First-principles data

Q: What does LAK on r2SCAN geometries give for an O atom (bonded to 2 Ga and 1 Zn; 3.91 Å from the defect) at interstitial H (charge -1; as H on metal; nearest metals Ga at 1.6 Å, Ga at 2.3 Å, Ga at 2.5 Å, Ga at 2.7 Å and Ga at 3.0 Å) in amorphous In-Ga-Zn-O (In:Ga:Zn = 2:3:1) (remark: such values missed their lab check; a learned potential made the glass; usually not the lowest form at this charge)?
A: The C_Q (e²qQ/h) of ¹⁷O is 5.20 MHz.

Q: What does r2SCAN+rVV10 give for the band of the antisymmetric deformation of CH3 bonded to O (6 modes per cell) at the reacting site before the step O-H* + O-Hf(OMe)3* → (O)2Hf(OMe)2* + MeOH (earlier: Hf(OMe)4 monomer binds at O-H and loses OMe as MeOH) on amorphous SiO2 with 4.1 OH per nm² (1.5 nm² cell) (remark: such values missed their lab check in r2SCAN+rVV10; one small patch, and a learned potential made the glass)?
A: The harmonic vibrational frequency of the band's lowest mode is 1484 cm-1 and the harmonic vibrational frequency of the band's highest mode is 1494 cm-1.

Task: estimate the r2SCAN+rVV10//rev-vdW-DF2 result for CH3CH2OH(ad) → CH3CHOH(ad) + H(ad) on Mo(110) with toluene precoverage 1.1 nm⁻² (1.75 nm² cell) (remark: the same calculation in rev-vdW-DF2 missed its lab check on clean surfaces' barriers; the clean surface's cell may differ in width).
Answer: ETS(covered) − ETS(clean), both relative to the gas phase 0.14 eV

Task: estimate the r2SCAN+rVV10 result for the etch step (*N)2(*NH)SiF + HF(g) + H2O(g) → (*N)2SiF2···*NH2 + H2O(g) (HF adding across the Si-N back bond (to *NH), with H2O as the proton's relay; biaxially strained by -4%) on β-Si3N4(0001) with surface group densities of 6.0 nm⁻² for NH2 and 6.0 nm⁻² for NH (1.38 nm² cell) (remark: not checked against measurements).
Answer: total binding energy of the two coadsorbed reactants relative to the free molecules and surface (negative if bound) -1.47 eV

Q: What does PBEsol ΔSCF on r2SCAN+rVV10 geometries give for a surface Hf atom (bonded to 7 O; 1.5 Å below the adsorbate-free surface's top heavy atom) beside intact adsorbed WCl6 on hydroxylated monoclinic HfO2(-111) surface (2.3 terminal OH/nm², 2.3 bridging OH/nm²) (coverage 0.76 per nm²) (remark: its lab check passed, but had no case like this; at best metastable, as a reacted form is lower; a bond of the surface opens; less sure for a transition metal in a compound)?
A: The ΔBE(Hf 4f7/2) vs. the substrate peak is -0.26 eV.

Q: What does DFT-r2SCAN give for a Zn atom (bonded to 4 O and 1 H; to 4 O without the defect; 1.30 Å from the defect) at an O vacancy holding one H (charge -1; as H on metal; the missing O was bonded to 1 Ga and 2 Zn; nearest metals Zn at 1.3 Å, Zn at 2.0 Å, Ga at 2.7 Å, Ga at 3.2 Å and Ga at 3.4 Å) in amorphous Ga-Zn mixed oxide with a molar Ga-to-Zn ratio of 1:2 (remark: such values missed their lab check; a learned potential made the glass; metals trap two of the electrons, and in HSE06 such forms are almost never as stable as charge +1)?
A: The ⁶⁷Zn C_Q is -8.1 MHz and the electric-field-gradient (EFG) asymmetry η is 0.14.

Q: What does PBEsol ΔSCF on r2SCAN+rVV10 geometries give for a Cl atom (bonded to Hf; Cl-Hf 2.31 Å) of intact adsorbed HfCl4 on clean β-Ga2O3(010) slab (coverage 0.73 per nm²) (remark: not checked against measurements; the surface is metastable, as it has a lower form; at best metastable, as a reacted form is lower; a bond of the surface opens)?
A: The Cl 2p3/2 core-level shift (CLS) from the line of Cl bound to Hf in gas-phase HfCl4 is -1.57 eV.

Q: What does r2SCAN-D4//ωB97X-D3(BJ) give for the gas-phase ion-pair formation e⁻ + CrO2H(NMe2) → CrO2H⁻ + NMe2⁺ (rearranged) + e⁻ (remark: not checked against measurements; the double hybrid and the other functionals disagree)?
A: The 0 K thermochemical limit for the reaction is 6.65 eV.

Task: estimate the DFT-HSE06 result for a complex of Mg substituting for Si and P substituting for Si in 4H-SiC (4H polytype, charge +1, spin 1, on the quasi-cubic site of Si and the quasi-cubic site of Si, about C1 symmetry, nucleus: C with 4 Si at 1.88 to 1.90 Å, 2.88 Å from the atom with the most spin).
Answer: A(¹³C) principal value (smallest in magnitude) 1.86 MHz, principal ¹³C hyperfine coupling constant of intermediate magnitude 2.09 MHz, principal ¹³C hyperfine coupling constant of largest magnitude 14.4 MHz and core-polarization contribution to the ¹³C isotropic hyperfine coupling constant -4.66 MHz

Q: What does DFT-r2SCAN give for an O vacancy holding one H (charge 0; as H on metal; the missing O was bonded to 1 In and 3 Zn; nearest metals Zn at 1.7 Å, Zn at 2.0 Å, Zn at 2.2 Å, In at 2.7 Å and Zn at 3.2 Å) in amorphous In-Zn mixed oxide with a molar In-to-Zn ratio of 1:5 (remark: not checked against measurements; a learned potential made the glass)?
A: The overall ESR hyperfine broadening from In, Ga and H nuclei (standard deviation σ) is 6.6 mT, the standard deviation of the complete electron paramagnetic resonance line shape from hyperfine coupling to all indium, gallium and hydrogen nuclei but the single largest contributor is 2.4 mT and the spin participation ratio (as a fraction of a cell of about 150 atoms) is 0.066.

Task: estimate the r2SCAN+rVV10 on rescaled r2SCAN geometries result for the N interstitial in Ta [Im-3m] (most stable site, N next to 6 Ta, N taken from N2 gas) (remark: the same calculation in r2SCAN missed its lab check on heats of solution).
Answer: energy of solution ΔE_sol (ZPE not included) -3.08 eV and dissolution energy with r2SCAN zero-point correction -3.05 eV

Task: estimate the r2SCAN ΔSCF result for a hydroxyl's O at interstitial H (charge +1) in amorphous In-Ga-Zn-O (In:Ga:Zn = 1:3:6) (remark: a learned potential made the glass; without the cell's charged background, about 0.2 eV higher per unit of positive charge; some sites aren't minima in HSE06; some sites include a lasting rearrangement of the glass).
Answer: ΔEB(O 1s) relative to the O average in the defect-free film (mean of 31 sites) 1.44 eV, O 1s core-level binding energy shift relative to the O average in the defect-free film (minimum over 31 sites) 0.47 eV, XPS binding-energy shift of O 1s from the oxygen average in the defect-free film (highest value among 31 sites) 2.57 eV, O 1s core-level shift (CLS) from the mean O 1s binding energy of the defect-free film, averaged over the 7 sites with 1 Ga and 1 Zn nearest neighbours 1.51 eV, O 1s core-level shift (CLS) from the mean O 1s binding energy of the defect-free film, averaged over the 3 sites with 1 Ga and 2 Zn nearest neighbours 1.74 eV and O 1s core-level shift (CLS) from the mean O 1s binding energy of the defect-free film, averaged over the 3 sites with 1 In and 1 Zn nearest neighbours 0.99 eV

Q: What does DFT-PBEsol give for one adsorbed cobalt atom on a dimerized Si(100)-(2×1) surface whose dimer atoms each carry a single chlorine atom (including any reaction with the surface) (remark: the same calculation in r2SCAN+rVV10 missed its lab check; an atom lies within the surface; it reacts with the surface, and a lower structure may well be missing)?
A: The atomic binding energy to the surface, referenced to the atom in vacuum (positive if bound) is 5.07 eV.

Q: What does DFT-HSE06 give for Ta substituting for Al in α-Al2O3 (net spin 1 μB at charge -3 and 0 μB at charge -4, in a metastable form at charge -4) (remark: one charge is never the lowest (negative U); such values missed their lab check)?
A: The spectral width of the emission at T = 0 K (h⁺ capture, initial q = -4) is 0.65 eV.

Task: estimate the r2SCAN on r2SCAN+rVV10 geometries result for a surface Ir atom (bonded to 9 Ir, and to C of the adsorbate; level with the adsorbate-free surface's top heavy atom; one of 4 alike) beside the adsorbed product of the step CCTBA → CO* + C11H10Co2O5* (CCTBA dissociates at its Co-C bond) on bare Ir(111) (coverage 0.98 per nm²) (remark: the product may have lower forms).
Answer: net Bader charge of the iridium atom in the ground state 0.03 e, final-state partial charge on Ir from Bader analysis, including the charge of the core hole -0.13 e and difference between the highest and lowest initial-state Ir 4f7/2 shifts of like atoms 0.27 eV

Task: estimate the ωB97X-D3(BJ) result for the gas-phase protolysis W(CH3)5(NH2) + NH3 → W(CH3)4(NH2)2 + CH4.
Answer: ΔS‡ (298 K, 1 bar, singlet path, vs. separated reactants) -182.0 J/(mol K) and zero-point energy correction to the activation enthalpy from separated reactants (singlet pathway) 5.8 kJ/mol

Q: What does DFT-r2SCAN give for Mo replacing Rh at the coincidence interface of RhAl(110) with O-terminated α-quartz SiO2(0001) (substituting on the most open Rh site, one solute atom per 1.25 nm², matched at 10:6 surface cells, rotated by 0°, SiO2 strained by 0.9% and -1.1%) (remark: not checked against measurements; an idealized interface, with no sites tried inside the SiO2; the partner has distorted)?
A: The segregation energy relative to a substitutional site in bulk RhAl (negative = favorable segregation) is -1.93 eV.

Q: What does PBE0-D4//rev-vdW-DF2 give for solid Os(C17H29)(CO)2H (C17H29 has SMILES CC(C)c1c[c-](C(C)C)c(C(C)C)c1C(C)C) (molecular crystal, space group C2/c, 4 formula units per primitive cell, hypothetical packing copied from the Ru analogue, an ordered model of a disordered crystal) (remark: the same calculation in rev-vdW-DF2 missed its lab check on differences between like compounds; melting and decomposition are ignored; this method overstates metal-organics' vapor pressures, on average over tenfold)?
A: The vapour pressure at 25 °C expressed as log₁₀(p/Pa) is 0.2, the vapour pressure at 75 °C expressed as log₁₀(p/Pa) is 2.7, the vapour pressure at 125 °C expressed as log₁₀(p/Pa) is 4.5, the vapour pressure at 175 °C expressed as log₁₀(p/Pa) is 5.9 and the sublimation temperature at 1 Torr vapor pressure is 336 K.

Task: estimate the B3LYP-D4/C-PCM result for the second intermediate in the aqueous cleavage of the Si-O bond of Si(OSiH3)2(OH)-OH (a cluster model of SiO2) by two HF (3 further explicit waters, etchant at 1 mol/L, its parts already together, associative path; at this point: adduct).
Answer: Si-O bond distance (bond to the leaving group) 1.856 angstrom, d(Si–F) of the new bond 1.719 angstrom and angle of the new bond relative to the bond to the leaving group 180 degrees

Task: estimate the DFT-r2SCAN result for a complex of La substituting for Hf and the H interstitial in hafnon (HfSiO4) (charge 0, C1 symmetry, local vibrational mode: the 3rd highest of 4, in a phonon gap) (remark: its lab check passed, but had no case like this).
Answer: H→D isotope shift of the defect's harmonic vibrational frequency -18.3 cm-1, harmonic H/D frequency ratio with the defect's H replaced by D 1.024 and change in harmonic vibrational frequency on ¹⁸O labelling of one ¹⁶O lying 0.99 Å from the H of the defect -12.8 cm-1

Q: What does PBEsol on HSE06 geometries give for a complex of Li substituting for Al and Ti substituting for Al in Al1 N1 (charge +1, spin 1, about C1 symmetry, nucleus: Ti with 4 N at 1.84 to 1.94 Å, part of the defect, 5.0 Å from the atom with the most spin) (remark: the ground state is unsure)?
A: The integrated spin magnetization in the atom's Voronoi volume is 0.004 electrons.

Q: What does LAK on r2SCAN geometries give for a Zn atom (bonded to 3 O; to 4 O without the defect; 2.50 Å from the defect) at interstitial H (charge -1; as a hydroxyl; nearest metals Zn at 2.2 Å, Zn at 2.3 Å, Zn at 2.3 Å, Zn at 2.4 Å and Zn at 2.5 Å) in amorphous Ga-Zn oxide (Ga:Zn = 1:5) (remark: such values missed their lab check; a learned potential made the glass; it may ionize in a larger cell; metals trap two of the electrons, and in HSE06 such forms are almost never as stable as charge +1)?
A: The ⁶⁷Zn C_Q is -17.6 MHz.

Q: What does r2SCAN+rVV10 give for rock salt ZnO with Li on 25% of the cation sites and Ga on 25% of the cation sites (stress-free, one quasi-random Zn24Li12Ga12O48 cell) (remark: not checked against measurements)?
A: The a is 4.193 angstrom.

Task: estimate the PBEsol on HSE06 geometries result for a complex of C substituting for B and Mg substituting for B in B1 N1 [F-43m] (charge -1, spin 1/2, about C1 symmetry, nucleus: Mg with 4 N at 1.82 to 1.84 Å, part of the defect, 2.61 Å from the atom with the most spin) (remark: this charge is never the stable one).
Answer: ²⁵Mg nuclear quadrupole coupling constant -4.31 MHz and integrated spin magnetization in the atom's Voronoi volume 0.007 electrons